Calculated properties

Within HISS, the P_{O} defect in ZnGaInO4 [P2/m] (with its cations ordered, on the O site with 2 Ga + 2 Zn neighbours at a mean 2.03 Å, net spin 0 μB at charge +1 and 1 μB at charge 0, in a metastable form at charge +1) (remark: one charge is never the lowest (negative U)) is found to have a configuration-coordinate difference ΔQ between the q = +1 and q = 0 equilibrium geometries of 8.14 amu^½ Å and a peak atomic displacement for the +1/0 charge-state pair of 0.71 Å.
Within HSE06 at r2SCAN's lattice, Si on N's site in beta-Si3N4 [P63/m] (charge +2, C1 but nearly C3 symmetry) is found to have a silicon–nitrogen bond distance in the defect center of 1.879 Å.
Within rev-vdW-DF2, the elementary step SiBrI3* → SiBrI2* + I* on the Si-terminated (210) surface of TiSi (cell with b < c < a) (remark: this method missed its lab check; it probably has a faster way to split; further bonds break past the saddle) is found to have an apparent activation energy relative to the gas-phase reactant of -2.25 eV.
Within transition-state theory on rev-vdW-DF2//r2SCAN+rVV10, the reaction C4H10O3P* + H* → C4H10 + HO3P* at a full inhibitor layer of butylphosphonic acid (bound by BuPO3H2 + OH* → PC4H10O3* + H2O; 5.4 per nm²) on amorphous Al2O3 surface with an OH density of 7.2 nm⁻² (1.11 nm² cell) (remark: r2SCAN+rVV10 missed its lab check on layers' densities and losses; a higher saddle may lie on the way; one patch of a glass that a learned potential made; other bonds change too; the slab has a lower form; with estimated vibrations) is found to have a lg(k_forward/s⁻¹) at 250 °C of -18.6.
Within a mean-field microkinetic model on r2SCAN+rVV10//rev-vdW-DF2 (worse than guessing on published processes), thermal ALD of Rh on Rh(111) from Rh(acac)(cod), then AlH3(N(CH3)3) (doses: 10 Pa for 2 s then 100 Pa for 10 s, with 5 s purges, acac: acetylacetonate, cod: 1,5-cyclooctadiene) (remark: this model missed its lab check; the model has no sink for the precursor's carbon, so any that stays limits growth; the slab's lower magnetic state isn't used; the cycles deposit an excess of the co-reactant's metal, with solid RhAl favoured; the co-reactant alone keeps depositing its own metal) is found to have a net GPC (Rh, 200 °C) of 0.00 atoms/nm², a net GPC (Rh, 300 °C) of 0.00 atoms/nm² and a net GPC (Rh, 400 °C) of 0.00 atoms/nm².
a slab model of the antipolar orthorhombic Pbca HfO2 (100) surface (free-standing, 6 cation layers) (indexed on a 10.0 × 5.2 × 5.0 Å cell, with 2 H2O taken up on each face per 26 Å² cell) was studied in r2SCAN+rVV10 (remark: not checked against measurements), where its ECN of cation layer 1 from each surface, averaged over the two sides equals 6.8, its ECN of cation layer 2 from each surface, averaged over the two sides equals 6.9 and its ECN of cation layer 3 from each surface, averaged over the two sides equals 6.9.
Within r2SCAN, an O atom (bonded to 4 In; 3.57 Å from the defect) at an O vacancy holding one H (charge +1; as H on metal; the missing O was bonded to 3 In; nearest metals In at 2.1 Å, In at 2.3 Å, In at 2.4 Å, In at 2.9 Å and Zn at 3.2 Å) in amorphous In-Ga-Zn-O (In:Ga:Zn = 10:1:1) (remark: such values missed their lab check; a learned potential made the glass) is found to have a C_Q (e²qQ/h) of ¹⁷O of 1.46 MHz and an asymmetry parameter of the nuclear quadrupole interaction of 0.19.
Within RPBE//rev-vdW-DF2, the reaction CH2C(O)CHNCHO* → OCHNCHCO* + CH2* on Cu(111) is found to have a barrier height from the adsorbed reactant to the transition state of 1.38 eV.